r²SCAN run on tetragonal MgCu2O4 in I41/amd, tetragonal, neutral F_i defect, 28-atom cell finished: largest shift of a host atom = 0.758 Å
r²SCAN run on monoclinic Ag2GaAl6 in C2/m, monoclinic, neutral O_i defect, 27-atom cell finished: largest shift of a host atom = 0.308 Å
PBEsol run on MnSe in I-4m2, neutral Se interstitial, 32-atom cell finished: largest shift of a host atom = 0.499 Å
r²SCAN+D3(BJ) run on BaBi4O6Br2 in I4/mmm, neutral O interstitial, 26-atom cell finished: largest shift of a host atom = 2.193 Å
r²SCAN run on orthorhombic Na2CdBr4 in Cmmm, orthorhombic, neutral Na_i defect, 28-atom cell finished: largest shift of a host atom = 0.179 Å
r²SCAN run on trigonal Cd6STe5 in P3m1, trigonal, neutral F_i defect, 36-atom cell finished: largest shift of a host atom = 0.380 Å
r²SCAN run on trigonal Hf3Zr3IrSb2 in P31m, trigonal, neutral V_Hf defect, 27-atom cell finished: largest shift of a host atom = 0.224 Å
r²SCAN run on tetragonal Nb5Mo3 in P4/mmm, tetragonal, neutral C_i defect, 32-atom cell finished: largest shift of a host atom = 0.313 Å
r²SCAN run on HfTi5V2N4 in Pm, neutral N interstitial, 36-atom cell finished: largest shift of a host atom = 0.132 Å
r²SCAN run on tetragonal VRu3Si2 in P4/mmm, tetragonal, neutral Vac_Ru defect (14-fold site), 24-atom cell finished: largest shift of a host atom = 0.107 Å
r²SCAN run on trigonal YbAl2Si2 in P-3m1, trigonal, neutral H_i defect, 30-atom cell finished: largest shift of a host atom = 0.153 Å
r²SCAN run on orthorhombic BaCaZnS3 in Cmcm, orthorhombic, neutral S_i defect, 36-atom cell finished: largest shift of a host atom = 0.569 Å
r²SCAN run on hexagonal Zr4C3P in P63/mmc, hexagonal, neutral H_i defect, 48-atom cell finished: largest shift of a host atom = 0.051 Å
r²SCAN run on MgZrGa2 in P4/mmm, neutral N interstitial, 32-atom cell finished: largest shift of a host atom = 0.103 Å
r²SCAN run on tetragonal Ag9In2Ga in P4/mmm, tetragonal, neutral In_i defect, 24-atom cell finished: largest shift of a host atom = 1.941 Å
r²SCAN run on monoclinic Au2CuSn4 in C2/m, monoclinic, neutral Sn_i defect, 28-atom cell finished: largest shift of a host atom = 2.634 Å
HSE06 run on monoclinic Na2Te3Mo3O16 in C2, monoclinic, neutral V_O defect (site 8 of 8), 24-atom cell finished: largest shift of a host atom = 0.690 Å
r²SCAN run on rhombohedral BaAu6Si8 in R-3, rhombohedral, neutral Si_i defect, 30-atom cell finished: largest shift of a host atom = 0.695 Å
PBEsol run on tetragonal MgLa5Sc2 in I4mm, tetragonal, neutral Mg_i defect, 32-atom cell finished: largest shift of a host atom = 1.291 Å
r²SCAN run on triclinic ZrTi2VS8 in P-1, triclinic, neutral Ti_i defect, 36-atom cell finished: largest shift of a host atom = 2.567 Å
r²SCAN run on tetragonal Ca4GaP in P4/mmm, tetragonal, neutral P_i defect, 24-atom cell finished: largest shift of a host atom = 0.209 Å
r²SCAN+D3(BJ) run on triclinic ordered Hf0.5Zr0.5S0.75Se1.25 in P1, triclinic, neutral Zr_i defect, 48-atom cell finished: largest shift of a host atom = 0.189 Å
r²SCAN run on monoclinic AgBiW2O8 in C2/m, monoclinic, neutral H_i defect, 24-atom cell finished: largest shift of a host atom = 0.327 Å
r²SCAN run on cubic ordered In0.125Ga0.75Al0.125N in F-43m, cubic, neutral Cu_i defect, 32-atom cell finished: largest shift of a host atom = 0.133 Å